Computed values

Rb2Mg2H4ClF (I4/mmm) was studied in DFT-PBEsol (remark: doubtful: the cell and its end members may not have kept one structure), where its RbMgH2F–RbMgH2Cl mixing energy (P4/mmm endmembers as reference) equals 19.59 meV atom⁻¹.